When a Zn atom (bonded to 4 O; 1.78 Å from the defect) at an O vacancy holding one H (charge +1; as H on metal; the missing O was bonded to 1 In and 2 Zn; nearest metals Zn at 1.8 Å, In at 2.2 Å, Zn at 2.3 Å, In at 2.8 Å and Ga at 3.1 Å) in InGaZnO₄ (amorphous, quench rate = 270 K/ps) is calculated with HSE06 on r2SCAN geometries (remark: such values missed their lab check; a learned potential made the glass; includes a lasting rearrangement of the glass), the ⁶⁷Zn NQCC (C_Q) is -20.7 MHz.